DFT results

Q: What does DFT (PBEsol) give for InSb [Pa-3]?
A: The near-Fermi-level density of states (DOS, window half-width ≈ 0.4 eV) is 0.187 states/eV per atom.

Task: estimate the DFT (PBEsol) result for NbSiC2 [P63mc].
Answer: near-Fermi-level density of states (DOS, window half-width ≈ 0.4 eV) 0.404 states/eV per atom